First-principles data

compound; symmetry; case; method; remark; result
conversion of [VO(H2O)5]²⁺ to dissolved [VO(C2H6O7P2)(H2O)3] in water with uptake of one C2H6O7P2²⁻ and loss of 2 H2O; -; ligand, in any protonation state: 1-hydroxyethane-1,1-diphosphonate; ωB97M-V/C-PCM//B3LYP-D4 with no outer waters; the same calculation in ωB97M-V/SMD missed its lab check; log10 K_assoc at T = 25 °C 28.4
α-cristobalite SiO2(101) surface with 4.9 single silanol groups per nm²; -; band of the O-H stretch of weakly hydrogen-bonded OH bonded to Hf (one mode per cell) at the reacting site after the step O-Hf(C5H5)(NMe2)(OH)* + H2O → O-Hf(C5H5)(OH)2* + HNMe2 (earlier: HfCp(NMe2)3 binds at O-H and loses NMe2 as HNMe2, then H2O replaces the grafted group's NMe2 with OH, releasing HNMe2), cell area 1.6 nm²; r2SCAN+rVV10; "such values missed their lab check in r2SCAN+rVV10; the product may have lower forms; rough for a hydrogen-bonded group"; anharmonic frequency (Morse estimate) 3514 1/cm
BAs; F-43m; (100) equi-biaxial tensile straining with free Poisson relaxation perpendicular to the plane; HSE06 on r2SCAN geometries; not checked against measurements; ideal strength under biaxial loading estimated at the strain where the r2SCAN stress–strain curve peaks 31.4 GPa
a single Mn adatom on Cu(110) under 1.5% of biaxial compression; -; -; transition-state theory on RPBE with r2SCAN+rVV10's prefactor; not checked against measurements; "site-to-site jump frequency per path along the easiest direction at 25 °C 6.4e+09 s⁻¹; site-to-site jump frequency per path along the easiest direction at 100 °C 2e+10 s⁻¹; site-to-site jump frequency per path along the easiest direction at 250 °C 7.5e+10 s⁻¹"
wurtzite ZnO with 8.33% of the anions replaced by S; -; unstressed, Zn48O44S4 simulation cell, collective (uniform) polarization switching through a layered hexagonal intermediate structure; DFT-r2SCAN; "the same calculation in r2SCAN+rVV10 missed its lab check; real films switch at far lower fields"; "forward intrinsic coercive field (maximum-slope estimate from the switching path) 23.2 MV/cm; intrinsic coercive field from the maximum slope of the switching path, backward 23.3 MV/cm"
β-Ga2O3; C2/m; Li_{Ga}-Sn_{Ga}, charge 0, spin 1/2, on the Ga site with 6 O at a mean 2.00 Å and the Ga site with 6 O at a mean 2.00 Å, about C1 symmetry, nucleus: Ga with 4 O at 1.80 to 1.88 Å, 3.31 Å from the atom with the most spin; DFT-HSE06; the isotropic part lacks core polarization; "⁶⁹Ga principal hyperfine coupling constant (smallest in magnitude) -5.04 MHz; intermediate-magnitude principal value of the ⁶⁹Ga hyperfine tensor -6.29 MHz; principal value of A(⁶⁹Ga) with the greatest magnitude -6.58 MHz"
polar orthorhombic HfO2; Pca21; Ti_{Hf}-V_{O}, charge -1, spin 1/2, on the O site with 4 Hf at a mean 2.18 Å, about C1 symmetry, nucleus: O with 1 Ti at 2.09 Å and 3 Hf at 2.15 to 2.27 Å, 2.09 Å from the atom with the most spin; DFT-HSE06; "the electron may be partly the host's own; the sign means little, as η is near 1"; "¹⁷O quadrupole coupling constant 0.92 MHz; electric field gradient asymmetry parameter 0.93"
HfSiO4; I41/amd; Ti_{Hf}-V_{O}, most stable geometry for each charge state; DD-r2SCAN; not checked against measurements; "relaxation volume in charge state 0 -9.8 Å^3; strain derivative of the formation energy in charge state 0 under tensile biaxial strain in the (001) plane 189 meV/%; rate of change of the formation energy with uniaxial-stress tensile strain along [100], q = 0, lowest value over orientations 78 meV/%; strain derivative of the defect formation energy for uniaxial stress along [100] (tensile strain positive), charge state 0, maximum over defect orientations 101 meV/%"
bulk AlN (P63mc) in which oxygen occupies 6.25% of the nitrogen positions (impurity density 3.0×10²¹ cm⁻³); -; periodic neutral impurities, r2SCAN lattice of the undoped host, spin-orbit coupling neglected; DFT-r2SCAN; the same calculation in HSE06 missed its lab check; "rigid-band optical mass m*_opt along c of the undoped crystal at matched electron density 0.472 m_e; free-carrier optical mass for light polarized perpendicular to c (rigid-band host, equal electron concentration) 0.596 m_e"
wurtzite GaN; -; Al_{Ga}-Li_{Ga}, charge -2, atom: Al with 4 N at 1.82 to 1.91 Å, part of the defect; r2SCAN ΔSCF; such values missed their lab check, which had only other elements; "Al 2p core-level binding energy shift relative to substitutional Al on the Ga site in charge state 0 -1.02 eV; initial-state contribution to the Al 2p core-level shift relative to substitutional Al on the Ga site in charge state 0 -1.02 eV; Al 2p XPS shift due to final-state effects (referenced to aluminum substituting for gallium in the 0 charge state) 0.00 eV"
anatase-type TiO2 with Ti-site co-doping by 1 Bi and 1 Ta per 16 formula units; -; most stable arrangement identified, P1 cell fully relaxed at 0 GPa; r2SCAN+rVV10; not checked against measurements; "effective CN of Bi atoms 5.8; maximum displacement d_max of Bi from its ideal site 0.09 Å; average length of the bonds to tantalum 1.979 Å; shortest nearest-neighbour bond length at Ta sites 1.946 Å; effective CN of Ta atoms 5.9; maximum displacement d_max of Ta from its ideal site 0.02 Å"
Cl at the Σ9 (114)[1-10] symmetric tilt grain boundary in bcc W; -; interstitial solute, 4.69×10¹⁴ atoms/cm²; LAK + Landauer transport; "the same calculation in r2SCAN missed its lab check on pure metals' clean boundaries; the solute changed the boundary's structure; the functionals differ widely on the added resistance; may not be converged"; "increase in resistance-area product over the clean boundary 0.34 fΩ m²; specific resistance (resistance × area) 1.88 fΩ m²; average electron reflection coefficient 59.0 %; area-normalised Landauer conductance, G/A 0.3136 ×10¹⁵ S/m²"
Ta; P42/mnm; one boron atom captured by a single vacancy, energetically most favorable Ta site, B adjacent to 10 Ta; PBEsol on rescaled r2SCAN geometries; not checked against measurements; "binding energy of interstitial boron to the vacancy excluding ZPE (positive for attraction) 1.85 eV; zero-point-corrected vacancy binding energy E_bind of interstitial B (ZPE from r2SCAN, positive when binding is favorable) 1.91 eV"
bare (110) face of InP; -; "C atom (in CH3O; bonded to 3 H and O) of the adsorbed product of the step MeOH → OMe* + H* (MeOH dissociates at a bond to H), adsorbate coverage of 0.68 per nm²"; r2SCAN ΔSCF on r2SCAN+rVV10 geometries; "not checked against measurements; the product may have lower forms"; "C 1s ΔBE vs. C bonded to 3 H and O in MeOH gas -2.53 eV; initial-state part of the C 1s shift (relative to C bonded to 3 H and O in gaseous MeOH) -0.52 eV; final-state (screening) part of the C 1s shift (relative to C bonded to 3 H and O in gaseous MeOH) -2.01 eV"
reaction H2* → 2 H* on Si-terminated CoSi2(111) precovered with 9.9 Cl per nm²; -; surface cell area 1.12 nm²; RPBE//rev-vdW-DF2; "the surface itself rearranges; the layer rearranges into a lower form than its reference; the layer has a lower arrangement that the search missed; the barrier may be too high, as the path starts above the reactants' lowest state; counts from the reactant's rearranged layer; the top may be too high, as its layer is in a higher form than the reactant's; may include a further rebuilding of the surface; DFT didn't follow the whole path"; activation barrier relative to the adsorbed reactant 2.06 eV
ordered Ga0.75Al0.25P; P-43m; point defect Mo_{Ga}, alloy with an ordered atomic arrangement; DFT-r2SCAN; -; "net atomic charge of Mo from Bader analysis, defect charge state +1 1.09 e; net atomic charge of Mo from Bader analysis, defect charge state 0 0.95 e; net atomic charge of Mo from Bader analysis, defect charge state -1 0.80 e"
isolated Sn adatom on Zn(0001); -; -; transition-state theory on r2SCAN+rVV10; "this method missed its lab check on barriers; only a scale, as the barrier is under 3 kT"; "site-to-site jump frequency per path along the easiest direction at 25 °C 1.1e+11 s⁻¹; site-to-site jump frequency per path along the easiest direction at 100 °C 2e+11 s⁻¹; site-to-site jump frequency per path along the easiest direction at 250 °C 3.8e+11 s⁻¹; site-to-site jump frequency per path along the easiest direction at 400 °C 5.3e+11 s⁻¹"
Cl-terminated Si0.5Ge0.5(100)-(2×1) (one Cl per dimer atom); -; "surface Cl atom (bonded to In of the adsorbate; 1.5 Å above the adsorbate-free surface's top heavy atom) beside reacted InMe3 (split into CH3ClIn (with Cl from the slab, on Si) and C2H6 (with no bond to the surface)), adsorbate coverage of 0.82 per nm²"; r2SCAN+rVV10; "one random arrangement of the alloy; other products may be lower"; Cl–In(ads) bond length 2.37 Å
initially bare Si(100), with buckled dimers (p(2×2)), after adsorbing 0.8 S per nm²; -; removal of one surface atom as Si(g), 1.18 nm² cell; RPBE//r2SCAN+rVV10; "not checked against measurements; an upper bound"; lowest removal energy found among the sites, with any ligands supplied by the surface 4.27 eV
MoSi2; -; ledge along [1-10] on the (110)-oriented surface, unreconstructed single-layer step, C11b structure, vicinal (3 3 -2) (terrace width 11.7 Å), third most stable PBEsol edge termination at mid chemical potentials, edge atom of lowest coordination is Mo (5 neighbours), 1 fewer Si atom per period than the stoichiometric crystal and terraces, site: Mo with coordination 5 within 3.13 Å; DFT-PBEsol; -; "displacement u⊥ from the bulk lattice site (normal to the vicinal plane, positive outwards) -0.12 Å; average bond length change relative to bulk -4.0 %; εd − EF (occupied states only) -1.95 eV"
the reaction AlI3* → AlI2* + I* on Al-terminated θ-CuAl2(001) precovered with 1.1 iPr-amd per nm²; -; 1.83 nm² cell, iPr-amd: N,N'-diisopropylacetamidinate; rev-vdW-DF2; "the surface itself rearranges; the layer rearranges into a higher form than its reference, and a lower one may exist"; "Al–I distance in the transition state, breaking bond 3.18 Å; rigid-slab imaginary frequency at the first-order saddle point, given as a positive number 41 1/cm; net charge on the adsorbate at the saddle point (Bader partitioning) -1.31 e; zero-point energy correction to the forward activation energy -0.01 eV"
reaction SiH2Cl2* → SiH2Cl* + Cl* on Si-terminated IrSi(011) (axes b < a < c) precovered with 4.4 PF3 per nm²; -; surface cell area 1.57 nm²; rev-vdW-DF2; -; "Cl–Si distance in the transition state, breaking bond 2.17 Å; rigid-slab imaginary frequency at the first-order saddle point, given as a positive number 76 1/cm; net charge on the adsorbate at the saddle point (Bader partitioning) -0.17 e; zero-point energy correction to the forward activation energy -0.04 eV"
Zn on Si's site near the interface of amorphous SiO2 on amorphous InGaZnO4; -; 1.1 Å into the amorphous SiO2 from interface 1, at a site bonded to 4 O; DFT-HSE06; "one site in one model; a metastable level; includes a wider rearrangement of the stack; involves a charge at which the stack's own anions bond to each other; not converged with the cell's size; this method missed its lab check; includes rebonding"; 1D configuration coordinate offset ΔQ, charge states 0/-1 25.3 amu^½ Å
hydroxylated bixbyite In2O3(111) surface with 3.4 bridging OH groups per nm²; -; "surface In atom (bonded to 5 O, and to O of the adsorbate; 1.3 Å below the adsorbate-free surface's top heavy atom; one of 3 alike) beside the adsorbed product of the step OH* + H2O2 → OOH* + H2O, adsorbate coverage of 0.56 per nm²"; HSE06 ΔSCF on r2SCAN+rVV10 geometries; the product may have lower forms; In 3d5/2 core-level shift with respect to the substrate line 0.47 eV